DFT results

O interstitial near the SiO2/Si3N4 interface (d = 1.5 Å from interface 2 into a-Si3N4, bonding: 3 Si (q = +2), 2 Si (q = -2)) was studied in HISS (remark: one site in one model; the defect moves or rebonds away from this site; its depth differs with its charge; the same calculation in HSE06 missed its lab check), where its thermodynamic charge-state transition energy (0/-2) measured from the valence band top of amorphous Si3N4 equals 2.59 eV.